Computed values

- indium gallium zinc oxide (InGaZnO4) (space group P2/m, no. 10), Mn incorporated on the Ga sublattice (Mn_{Ga}), Ga and Zn ordered in rows, charge 0, spin 2, about Cs symmetry, nucleus: Zn with 4 O at 1.97 to 2.03 Å, 3.13 Å from the atom with the most spin, mean of 2 alike: DD-PBE0 on HSE06 geometries CQ(⁶⁷Zn) 8.73 MHz, N↑ − N↓ in the atom's Voronoi cell 0.003 electrons
- wurtzite ZnO (space group P63mc), Mg on Zn's site next to a vacancy of Zn, charge -1, spin 1/2, about Cs symmetry, nucleus: Zn with 4 O at 1.96 to 1.99 Å, 3.56 Å from the atom with the most spin, mean of 2 alike: hybrid DFT (HSE06) CQ(⁶⁷Zn) 3.53 MHz, η_EFG 0.58, N↑ − N↓ in the atom's Voronoi cell -0.001 electrons